Relaxed structures from a DFT study of interstitial H inside the layer in free-standing monolayer 2H-MoTe2

They can include metastable forms and reference structures, such as a clean host or a free molecule. Learned potentials proposed many of the starting structures, and made any amorphous part.

A slab (HMo36Te72, charge -1), relaxed in rev-vdW-DF2:
109
Lattice="21.2289 0 0 -10.6145 18.3848 0 0 0 20" pbc="T T F"
Te 0.009 2.088 8.144
Te -7.032 14.285 8.144
Te 7.003 14.257 8.102
Te 7.074 2.041 8.19
Te 10.616 2.042 8.194
Te 14.16 2.034 8.201
Te 17.697 2.039 8.184
Te 3.533 2.056 8.205
Te -1.769 5.106 8.206
Te 1.771 5.125 8.185
Te 5.307 5.113 8.194
Te 8.846 5.108 8.194
Te 12.384 5.107 8.19
Te 15.92 5.106 8.189
Te -3.539 8.171 8.188
Te -0.004 8.176 8.188
Te 3.531 8.174 8.188
Te 7.073 8.173 8.186
Te 10.611 8.182 8.201
Te 14.151 8.17 8.189
Te -5.308 11.235 8.206
Te -1.767 11.23 8.188
Te 1.761 11.23 8.184
Te 5.292 11.223 8.196
Te 8.832 11.248 8.195
Te 12.383 11.243 8.184
Te -3.521 14.292 8.185
Te -0.001 14.291 8.188
Te 3.52 14.292 8.196
Te 10.63 14.323 8.247
Te 5.312 17.345 8.195
Te -8.819 17.378 8.18
Te -5.299 17.352 8.205
Te -1.764 17.36 8.194
Te 1.769 17.359 8.186
Te 8.874 17.365 8.247
Mo 3.548 0.006 10
Mo 7.089 0.002 10
Mo 17.666 0.018 10
Mo 0.11 0.135 10
Mo -1.755 3.044 10
Mo 1.737 3.099 10
Mo 5.315 3.074 10
Mo 8.843 3.063 10
Mo 12.386 3.066 10
Mo 15.936 3.068 10
Mo 0.01 6.143 10
Mo 3.535 6.141 10
Mo 7.078 6.137 10
Mo 10.617 6.129 10
Mo 14.151 6.128 10
Mo 17.68 6.134 10
Mo -1.772 9.191 10
Mo 1.762 9.197 10
Mo 5.301 9.179 10
Mo 8.826 9.202 10
Mo 12.395 9.203 10
Mo 15.921 9.18 10
Mo 0 12.249 10
Mo 3.518 12.245 10
Mo 10.618 12.226 10
Mo -7.087 12.279 10
Mo -3.52 12.257 10
Mo 7.049 12.276 10
Mo 8.65 15.208 10
Mo -8.673 15.349 10
Mo -5.293 15.275 10
Mo -1.76 15.312 10
Mo 1.754 15.322 10
Mo 5.31 15.287 10
H 10.094 16.042 10.002
Mo 0.008 18.382 10
Mo 3.537 18.363 10
Te 7.074 2.041 11.81
Te 10.616 2.042 11.806
Te 14.16 2.034 11.799
Te 17.697 2.039 11.816
Te 3.533 2.056 11.795
Te -1.769 5.106 11.794
Te 1.771 5.125 11.815
Te 5.307 5.113 11.806
Te 8.846 5.108 11.806
Te 12.384 5.107 11.81
Te 15.92 5.106 11.811
Te -3.539 8.171 11.813
Te -0.004 8.176 11.812
Te 3.531 8.174 11.812
Te 7.072 8.173 11.814
Te 10.611 8.182 11.799
Te 14.151 8.17 11.811
Te -5.308 11.235 11.794
Te -1.767 11.23 11.812
Te 1.761 11.23 11.816
Te 5.292 11.223 11.804
Te 8.832 11.248 11.805
Te 12.383 11.243 11.816
Te -3.521 14.292 11.815
Te -0.001 14.291 11.812
Te 3.52 14.292 11.804
Te 10.63 14.323 11.753
Te 5.312 17.345 11.805
Te -8.819 17.378 11.82
Te -5.299 17.352 11.795
Te -1.764 17.36 11.806
Te 1.769 17.359 11.814
Te 8.873 17.365 11.753
Te 0.009 2.088 11.856
Te -7.032 14.285 11.856
Te 7.003 14.257 11.898
